crystal, symmetry, theory, result
Rh4IrCd2SiB2, P4/mbm, r2SCAN meta-GGA, density 11.25 g/cc; energy relative to the most stable decomposition products 6 meV atom⁻¹; atomisation energy per atom 5.26 eV atom⁻¹; electronic DOS g(EF) 0.23 per eV per atom
Y6IrO12, R-3, r2SCAN meta-GGA, V/N 13.5 A^3/atom
Cs₄Ge₉, "I4mm, No. 107", HSE06 hybrid DFT, ΔEf -0.16 eV atom⁻¹
SnB4O7, P2/c, r2SCAN meta-GGA, K0 31 GPa